{"compound": "TaW6Nb", "space_group": "P4/mmm", "method": "r²SCAN", "near-Fermi-level density of states (DOS, window half-width ≈ 0.2 eV) [states/eV per atom]": 0.367, "Voigt–Reuss–Hill shear modulus [GPa]": 126.2, "Hill-averaged Young's modulus [GPa]": 330.1, "C11 [GPa]": 449.2, "C12 [GPa]": 224.4, "C13 [GPa]": 184.6}
{"compound": "Pb3Cd2S5", "space_group": "I4/mmm", "system": "+0.75% biaxial strain in the (100) plane", "method": "r2SCAN+rVV10", "mh* (harmonic average over directions) [m_e]": 0.239, "strain-induced change in total energy [meV per atom]": 0.952, "average in-plane stress (tensile positive) [GPa]": 0.848}